Compound	Space group	Case	Functional	Result
rhombohedral InBN2	R3m, No. 160	at 10 GPa	optB88-vdW	harmonic mean of the directional hole effective masses 0.369 m₀
monoclinic Y3Ga4N7	C2/m, No. 12	-	mBJ	harmonic mean of the directional hole effective masses 0.657 m₀
LiH2N	P42/ncm	-	r2SCAN	harmonic mean of the directional hole effective masses 1.572 m₀
orthorhombic TaSbO5	Amm2, No. 38	-	PBE	harmonic mean of the directional hole effective masses 2.209 m₀
tetragonal LaHf2TaO8	I-4, No. 82	cell parameters taken from LuHf2TaO8	PBEsol	harmonic mean of the directional hole effective masses 2.201 m₀
monoclinic TaVO5	P2/m, No. 10	at 10 GPa	PBEsol	harmonic mean of the directional hole effective masses 1.766 m₀
orthorhombic magnesium silicon nitride	Pna21, No. 33	cell parameters taken from MnSiN2	PBEsol	harmonic mean of the directional hole effective masses 1.488 m₀
spinel cadmium aluminum oxide	Fd-3m, No. 227	uniaxial [001] strain of +1.6%	LDA	harmonic mean of the directional hole effective masses 0.945 m₀; energy relative to the unstrained structure 0.914 meV per atom; σ (uniaxial, tension positive) 1.810 GPa
trigonal SiGe	P3m1, No. 156	at 4 GPa	PBE	harmonic mean of the directional hole effective masses 0.154 m₀
monoclinic Cd2ZnTe3	Cm, No. 8	uniaxial [001] strain of -0.5%	mBJ	harmonic mean of the directional hole effective masses 0.322 m₀
tetragonal hafnium titanate (HfTiO4)	I41md, No. 109	at 15 GPa	r2SCAN	harmonic mean of the directional hole effective masses 1.851 m₀
orthorhombic SnPN3	Amm2, No. 38	-	PBE	harmonic mean of the directional hole effective masses 0.902 m₀